Calculated properties

SiCl₂F₂ adsorbed on the Si-terminated CoSi₂(111) surface by detailed balance with unit sticking on rev-vdW-DF2 (remark: this method missed its lab check on binding energies) → log10 of the desorption rate constant in s⁻¹ (200 °C) 13.3, log10 of the desorption rate constant in s⁻¹ (300 °C) 13.7, log10 of the desorption rate constant in s⁻¹ (400 °C) 13.9
CH(CH₂CH₃)CH₂CH₂CH₂CH₂ ring adsorbed on Rh(111) by detailed balance with unit sticking on r²SCAN+rVV10//rev-vdW-DF2 (remark: the same calculation in rev-vdW-DF2 missed its lab check on binding energies; the slab's lower magnetic state isn't used) → log10 of the desorption rate constant in s⁻¹ (200 °C) 4.8, log10 of the desorption rate constant in s⁻¹ (300 °C) 6.9, log10 of the desorption rate constant in s⁻¹ (400 °C) 8.4
SiH₄ on Mo(111) by detailed balance with unit sticking on r²SCAN+rVV10//rev-vdW-DF2 (remark: the same calculation in rev-vdW-DF2 missed its lab check on binding energies; some starts fell apart, so it may be short-lived) → log10 of the desorption rate constant in s⁻¹ (200 °C) -1.9, log10 of the desorption rate constant in s⁻¹ (300 °C) 1.0, log10 of the desorption rate constant in s⁻¹ (400 °C) 3.0
AlFI₂ on the Al/Rh-terminated (110) surface of RhAl by detailed balance with unit sticking on RPBE//rev-vdW-DF2 (remark: the same calculation in rev-vdW-DF2 missed its lab check on binding energies; a bond is so stretched that an adsorbate may be little more than its pieces; some starts fell apart, so it may be short-lived) → log10 of the desorption rate constant in s⁻¹ (200 °C) -2.1, log10 of the desorption rate constant in s⁻¹ (300 °C) 1.2, log10 of the desorption rate constant in s⁻¹ (400 °C) 3.4
IrCp(CO)2 adsorbed on Ir(111) by detailed balance with unit sticking on RPBE//rev-vdW-DF2 (remark: the same calculation in rev-vdW-DF2 missed its lab check on binding energies) → log10 of the desorption rate constant in s⁻¹ (200 °C) 4.8, log10 of the desorption rate constant in s⁻¹ (300 °C) 7.3, log10 of the desorption rate constant in s⁻¹ (400 °C) 9.1
Al(C₂H₅)₂(acetylacetonato) adsorbate on Al/Sc-terminated Al₃Sc(111), acac: acetylacetonate by detailed balance with unit sticking on optB88-vdW//rev-vdW-DF2 (remark: the same calculation in rev-vdW-DF2 missed its lab check on binding energies) → log10 of the desorption rate constant in s⁻¹ (200 °C) 3.7, log10 of the desorption rate constant in s⁻¹ (300 °C) 6.5, log10 of the desorption rate constant in s⁻¹ (400 °C) 8.5
Si2H6 adsorbed on Si-terminated tetragonal MoSi2(112) by detailed balance with unit sticking on optB88-vdW//rev-vdW-DF2 (remark: the same calculation in rev-vdW-DF2 missed its lab check on binding energies) → log10 of the desorption rate constant in s⁻¹ (200 °C) 10.7, log10 of the desorption rate constant in s⁻¹ (300 °C) 11.3, log10 of the desorption rate constant in s⁻¹ (400 °C) 11.8
SiHI₃* on mixed Ru/Si-terminated RuSi(110) (CsCl structure) by detailed balance with unit sticking on r²SCAN+rVV10//rev-vdW-DF2 (remark: the same calculation in rev-vdW-DF2 missed its lab check on binding energies) → log10 of the desorption rate constant in s⁻¹ (200 °C) 4.8, log10 of the desorption rate constant in s⁻¹ (300 °C) 7.0, log10 of the desorption rate constant in s⁻¹ (400 °C) 8.4
WCl6 adsorbed on W(110) by detailed balance with unit sticking on rev-vdW-DF2 (remark: this method missed its lab check on binding energies; some starts fell apart, so it may be short-lived) → log10 of the desorption rate constant in s⁻¹ (200 °C) -17.0, log10 of the desorption rate constant in s⁻¹ (300 °C) -11.4, log10 of the desorption rate constant in s⁻¹ (400 °C) -7.4
CH₃CN–NiSi(010) adsorption system (nickel/silicon surface termination, Miller indices in the b < a < c setting) by detailed balance with unit sticking on rev-vdW-DF2 (remark: this method missed its lab check on binding energies) → log10 of the desorption rate constant in s⁻¹ (200 °C) -0.9, log10 of the desorption rate constant in s⁻¹ (300 °C) 2.1, log10 of the desorption rate constant in s⁻¹ (400 °C) 4.3
BH₂F on Ru(0001) by detailed balance with unit sticking on r²SCAN+rVV10//rev-vdW-DF2 (remark: the same calculation in rev-vdW-DF2 missed its lab check on binding energies; a bond is so stretched that an adsorbate may be little more than its pieces) → log10 of the desorption rate constant in s⁻¹ (200 °C) -11.5, log10 of the desorption rate constant in s⁻¹ (300 °C) -6.7, log10 of the desorption rate constant in s⁻¹ (400 °C) -3.4
cyclo[CH(SiH₃)CHCHCHCH]/C54-TiSi₂(111), Si-terminated by detailed balance with unit sticking on optB88-vdW//rev-vdW-DF2 (remark: the same calculation in rev-vdW-DF2 missed its lab check on binding energies; some starts fell apart, so it may be short-lived) → log10 of the desorption rate constant in s⁻¹ (200 °C) 10.5, log10 of the desorption rate constant in s⁻¹ (300 °C) 11.6, log10 of the desorption rate constant in s⁻¹ (400 °C) 12.3
AlH₂F adsorbed on the Al-terminated Al₃Ti(110) surface by detailed balance with unit sticking on r²SCAN+rVV10//rev-vdW-DF2 (remark: the same calculation in rev-vdW-DF2 missed its lab check on binding energies) → log10 of the desorption rate constant in s⁻¹ (200 °C) -4.7, log10 of the desorption rate constant in s⁻¹ (300 °C) -0.9, log10 of the desorption rate constant in s⁻¹ (400 °C) 1.7
CH3CH(CH3)NCHCHNC(CH2)CH3 adsorbed on Al/Ni-terminated NiAl(110) by detailed balance with unit sticking on r²SCAN+rVV10//rev-vdW-DF2 (remark: the same calculation in rev-vdW-DF2 missed its lab check on binding energies) → log10 of the desorption rate constant in s⁻¹ (200 °C) -11.2, log10 of the desorption rate constant in s⁻¹ (300 °C) -5.6, log10 of the desorption rate constant in s⁻¹ (400 °C) -1.7
molecularly adsorbed cyclohexa-1,3-diene on cobalt (0001), chd: 1,3-cyclohexadiene by detailed balance with unit sticking on rev-vdW-DF2 (remark: this method missed its lab check on binding energies) → log10 of the desorption rate constant in s⁻¹ (200 °C) -1.0, log10 of the desorption rate constant in s⁻¹ (300 °C) 2.3, log10 of the desorption rate constant in s⁻¹ (400 °C) 4.5
IrCl(CO)₃ on the Al/Ir-terminated (110) surface of IrAl by detailed balance with unit sticking on optB88-vdW//rev-vdW-DF2 (remark: the same calculation in rev-vdW-DF2 missed its lab check on binding energies; some starts fell apart, so it may be short-lived) → log10 of the desorption rate constant in s⁻¹ (200 °C) -11.6, log10 of the desorption rate constant in s⁻¹ (300 °C) -6.3, log10 of the desorption rate constant in s⁻¹ (400 °C) -2.6